crystal; case; theory; remark; result
an O vacancy near the interface of SiO2 on the polar faces of GaN; 1.1 Å into the amorphous SiO2 from interface 2, the N face, (000-1), of GaN against SiO2, total charge 0, reaction: Si-Si + HF → Si-F + H-Si; r2SCAN meta-GGA; "one path at one site in one model; more than one step, with one saddle converged; only H's modes are counted; not checked against measurements"; "ΔE_ZPE‡ (forward, H) -0.138 eV; ZPE correction to the forward barrier (D) -0.098 eV; ΔZPE‡_rev (H) -0.115 eV; ZPVE correction to the reverse reaction barrier with D -0.081 eV; change in reaction energy due to zero-point energy, for hydrogen -0.024 eV; zero-point energy contribution to ΔE of reaction, with deuterium -0.017 eV"
reaction RuCp2* → Ru(cyclo[CCHCHCHCH])(Cp)* + H* on Ru(0001) precovered with 10.1 O per nm²; 1.59 nm² cell; rev-vdW-DF2; the barrier may be too low, as DFT didn't follow the whole path; ΔZPE‡ (forward) -0.08 eV
As_2O≡Ga• defect near the interface of Al₂O₃ on cation-ended In₀.₅Ga₀.₅As(001); 0.5 Å into the In0.5Ga0.5As from interface 1, the upper cation-terminated (001) face of In0.5Ga0.5As against Al2O3, total charge 0, reaction: Ga-H → bare Ga + H on a nearby anion; r2SCAN meta-GGA; "one path at one site in one model; only H's modes are counted; not checked against measurements"; "ΔE_ZPE‡ (forward, H) -0.060 eV; ZPE correction to the forward barrier (D) -0.042 eV; ΔZPE‡_rev (H) -0.156 eV; ZPVE correction to the reverse reaction barrier with D -0.110 eV; change in reaction energy due to zero-point energy, for hydrogen 0.096 eV; zero-point energy contribution to ΔE of reaction, with deuterium 0.068 eV"
near-interfacial oxygen vacancy in the SiO₂/Si(001) system; 0.1 Å into the Si from interface 1, total charge 0, reaction: Si-Si + HF → Si-F + H-Si; r2SCAN meta-GGA; "one path at one site in one model; only H's modes are counted; not checked against measurements"; "ΔE_ZPE‡ (forward, H) -0.149 eV; ZPE correction to the forward barrier (D) -0.105 eV; ΔZPE‡_rev (H) -0.098 eV; ZPVE correction to the reverse reaction barrier with D -0.069 eV; change in reaction energy due to zero-point energy, for hydrogen -0.051 eV; zero-point energy contribution to ΔE of reaction, with deuterium -0.036 eV"
ordinary Si-Si bond close to the interface of SiO₂ with Si₀.₅Ge₀.₅(001) coherently strained to Si; 1.6 Å into the Si0.5Ge0.5 from interface 1, total charge 0, reaction: Si-Si + NH3 → Si-NH2 + H-Si; r2SCAN meta-GGA; "one path at one site in one model; an end point may not be fully relaxed; the start differs between HSE06 and r2SCAN; only H's modes are counted; not checked against measurements"; "ΔE_ZPE‡ (forward, H) -0.166 eV; ZPE correction to the forward barrier (D) -0.117 eV; ΔZPE‡_rev (H) -0.060 eV; ZPVE correction to the reverse reaction barrier with D -0.042 eV; change in reaction energy due to zero-point energy, for hydrogen -0.106 eV; zero-point energy contribution to ΔE of reaction, with deuterium -0.075 eV"